[DFT (PBEsol)] MgCd₂Hg₂Se₅ [C222₁] (remark: doubtful: it relaxed to a cell whose proportions differ from the given one's by over 8%): energy relative to the I-4m2 order = 2.309 meV/atom
[DFT (PBEsol)] MgCd₃S₂Se₂ [R3m]: lattice constant a = 4.184 Å, lattice constant c = 41.04 Å, density = 4.673 g/cm³, mean distance to the nearest neighbour = 2.547 Å
[DFT (r2SCAN)] BaSrScNbO6 [R3] (remark: doubtful: two programs disagree under PBEsol): hole mass (harmonic mean over directions) = 2.539 m_e
[DFT (PBEsol)] Nb₁₀V [C2/m]: volume = 17 Å³/atom
[mBEEF] Sn₂TiO₄ [P4₂/mbc], uniaxial strain ∥ [110]: -3%: hole mass (harmonic mean over directions) = 0.872 m_e
[PET-OMAD-S (machine-learned potential)] Ca3Mg3In2Ga [P-62m]: volume = 26 Å³/atom
[hybrid DFT (HSE06)] Pb₃SnSeSTe₂ [Pm], Pm ordered phase, 20% dissimilar pairs (remark: doubtful: the k-points may have missed a band edge, or a crossing of bands): computed band gap = 0.9 eV
[DFT (LDA)] Fe3CoPtNi [P4mm]: net magnetic moment = 1.8 μB/atom
[hybrid DFT (HSE06)] Ir₄MgZnHf₂ [I4/mmm]: computed band gap = 0.0 eV
[SOGGA] ZnSiO3 [Amm2]: lowest optical phonon at the zone centre (negative if imaginary) = 71.57 cm⁻¹, mean electronic relative permittivity = 2.917, long-wavelength refractive index (mean over directions) = 1.708; vs expt.: ZnSiO3 (amorphous): refractive index = 1.65 (at 589 nm)
[MVS] Mn₂Co₄AlGe [P4/mmm], uniaxial strain ∥ [001]: -1.5%: density of states within about 0.2 eV of the Fermi level = 0.662 states/eV per atom, spin polarisation near the Fermi level = -27.08 %, largest spin moment on one atom = 3.258 μB
[DFT (PBEsol)] NpNi₂ [R3̄m], uniaxial strain ∥ [0001]: +1%: net magnetic moment = 0.0 μB/atom; vs expt.: unstrained NpNi2 (Fd-3m): saturation moment per atom = 0.4 μB
[optB88-vdW] LaYRh₂In₄ [C2/m], 4.5 GPa: density of states within about 0.4 eV of the Fermi level = 0.503 states/eV per atom
[HLE17] In₂S₂Te [R3m]: density of states within about 0.2 eV of the Fermi level = 0.245 states/eV per atom
[DFT (r2SCAN)] RuNi₃Cu₄ [Cmm2]: density = 9.604 g/cm³, mean distance to the nearest neighbour = 2.486 Å, lattice constant a = 5.095 Å, lattice constant b = 7.063 Å, lattice constant c = 5.106 Å, mean distance from the Ru site to its 12 nearest neighbours = 2.541 Å
[DFT (r2SCAN)] LaFe₂Si [P6₃/mmc]: bulk modulus = 63 GPa